Simulation summary

When Sn_6 cluster on monolayer WSe₂ (lowest-energy 2D structure, lying flat) is calculated with r²SCAN+rVV10 (remark: the flat form isn't level), the shortest Sn-Sn internuclear distance in the cluster is 2.76 angstrom, the nearest-neighbor distance to a surface Se atom is 3.03 angstrom, the Bader charge transfer from the cluster to the support (positive when the cluster loses electrons) is 0.31 e, the total Hirshfeld spin moment of the cluster is 0.0 Bohr magnetons and the cluster–substrate binding energy excluding the relaxation of the detached cluster (positive = bound) is 1.40 eV. We ran r²SCAN+rVV10 on cluster of 3 Sn atoms on Cu(100) (lowest-energy 2D structure, lying flat) and found that its shortest Sn-Sn internuclear distance in the cluster is 2.98 angstrom, its nearest-neighbor distance to a surface Cu atom is 2.55 angstrom, its Bader charge transfer from the cluster to the support (positive when the cluster loses electrons) is 0.57 e, its total Hirshfeld spin moment of the cluster is 0.0 Bohr magnetons and its cluster–substrate binding energy excluding the relaxation of the detached cluster (positive = bound) is 7.50 eV. We ran r²SCAN+rVV10 on a cluster of 4 Sn atoms on TiN(111) where the next N layer is replaced in full by NH (most stable 3D or vertical isomer) (remark: an idealized termination) and found that its shortest Sn-Sn internuclear distance in the cluster is 2.80 angstrom, its nearest-neighbor distance to a surface N atom is 2.34 angstrom, its Bader charge transfer from the cluster to the support (positive when the cluster loses electrons) is 0.08 e, its total Hirshfeld spin moment of the cluster is 0.0 Bohr magnetons and its cluster–substrate binding energy excluding the relaxation of the detached cluster (positive = bound) is 1.32 eV.